Computed values

Compound & Symmetry & Method & Remark & Ionization energy [eV] \\
\hline
Tm₃AlO₆ (112) & P2₁/c, no. 14 & DFT-r2SCAN & 4f levels left out & 6.2 \\
PbCu₂O₄ (211) & I4₁/a, no. 88 & r2SCAN+U+rVV10 & - & 5.8 \\
Mg₃Nb₄O₁₂F₂ (010) & C2/c, no. 15 & DFT-r2SCAN & - & 8.3 \\
NaPbIrI₆ (0001) & P312, no. 149 & DFT-r2SCAN & - & 5.9 \\
LuHfTaN₄ (102) & P2₁/c, no. 14 & DFT-r2SCAN & - & 4.1 \\
Y₂C₂Te (001) & Pnma, no. 62 & r2SCAN+rVV10 & - & 5.2 \\
Ca₃LaAsSe₃ (100) & I4̄3m, no. 217 & r2SCAN+rVV10 & - & 4.4 \\
AlSi₄C₄N (010) & Pmn2₁, no. 31 & DFT-r2SCAN & - & 4.4 \\
Na₃Cu(NO₃)₄ (011̄8) & R3̄, no. 148 & r2SCAN+U+rVV10 & - & 5.2 \\
Cu₂MgSiTe₄ (010) & Pmn2₁, no. 31 & r2SCAN+rVV10 & - & 4.9 \\
AlRhO₃ (112̄0) & R3c, no. 161 & DFT-r2SCAN & - & 5.7 \\